triclinic intermetallic FeNi$_{4}$Ru (P$\bar{1}$) | r2SCAN | mean Bader charge (Fe) 0.49 e | mean Bader charge (Ni) -0.08 e | mean Bader charge (Ru) -0.15 e
orthorhombic intermetallic Sr$_{2}$Pd$_{3}$In$_{5}$ (Cmc2$_{1}$) | r2SCAN | mean Bader charge (Sr) 1.34 e | mean Bader charge (Pd) -1.03 e | mean Bader charge (In) 0.08 e
cubic niobium aluminum carbide Nb$_{4}$Al$_{2}$C (Fd$\bar{3}$m) | r2SCAN | mean Bader charge (Nb) 0.52 e | mean Bader charge (Al) -0.09 e | mean Bader charge (C) -1.89 e
YMnGeO5 (P-1) | r2SCAN+U | mean Bader charge (Y) 2.30 e | mean Bader charge (Mn) 1.87 e | mean Bader charge (Ge) 2.43 e | mean Bader charge (O) -1.32 e